- wurtzite AlAs (11-20), t_film = 10.0 Å: HSE06@PBE E_vac − E_CBM 3.56 eV; vs lab value: AlAs (zincblende, F-43m): electron affinity 3.5 eV (298 K)
- Yb2OS2 (010) (space group P21/c), t_film = 6.7 Å: PBEsol (remark: 4f levels left out) E_vac − E_CBM 3.74 eV